DFT results

Formula & Space group & Method & Result \\
\hline
Ba$_3$Bi$_2$ & R-3c, No. 167 & r²SCAN+rVV10 & shear modulus G 6.1 GPa; elastic modulus (E) 16.6 GPa \\
InNb$_3$ & P2/m, No. 10 & r2SCAN meta-GGA & formation energy from the elements 0.0 eV atom⁻¹ \\